CuAgHgSnSe₂Te₂ (C2), +1.6% (010) biaxial strain, out-of-plane dimension fixed by r2SCAN meta-GGA -> avg. NN distance rNN 2.581 Å, minimum first-shell distance around Sn 2.621 Å, largest Sn–ligand distance in the first coordination shell 2.807 Å